Computed values

When intermetallic Ta₇Rh₆ (R3̄m) is calculated with MACE-MPA-0 (machine-learned potential), the bulk modulus is 213 GPa. When intermetallic TiAl₆ (C2/m) is calculated with DFT-r2SCAN, the bulk modulus is 98 GPa.